DFT results

[r2SCAN shifted to the HSE06 gap] NaLiHSiB3O8 (P21/c): refractive index (589 nm, 9° from c) = 1.52, n (E ∥ b, λ = 589 nm) = 1.55, refractive index at 589 nm nearly normal to the bc plane = 1.57
[DFT (r2SCAN)] MoNiPt2 (Pmmm): average Bader volume of Mo = 12.5 Å³, average Bader volume of Ni = 10.7 Å³, average Bader volume of Pt = 16.6 Å³
[r2SCAN+rVV10] CaYCuTe3 (Cmcm): hull distance = 16 meV per atom, cohesive energy = 4.38 eV per atom, theoretical density = 5.67 g/cm3, formation enthalpy with spin-orbit coupling = -1.335 eV per atom
[r2SCAN+U] LiNi2P3O10 (P21/m): enthalpy of formation = -2.3 eV per atom